transition-state theory on PBEsol run on Cu/Ru(0001) (single Cu adatom, 0.25 ML N) (remark: not checked against measurements; the added element's arrangement is assumed) finished: hopping rate per path in the easiest direction at 25 °C = 5.3e+09 s⁻¹, hopping rate per path in the easiest direction at 100 °C = 1.7e+10 s⁻¹, hopping rate per path in the easiest direction at 250 °C = 6.8e+10 s⁻¹
transition-state theory on HSE06//r²SCAN+rVV10 with r²SCAN+rVV10's prefactor run on adsorbed Ru monomer on ML 1T-HfS₂ (remark: the same calculation in r2SCAN+rVV10 missed its lab check on barriers) finished: hopping rate per path in the easiest direction at 25 °C = 2e-09 s⁻¹, hopping rate per path in the easiest direction at 100 °C = 3.9e-05 s⁻¹, hopping rate per path in the easiest direction at 250 °C = 3.0 s⁻¹, hopping rate per path in the easiest direction at 400 °C = 1600 s⁻¹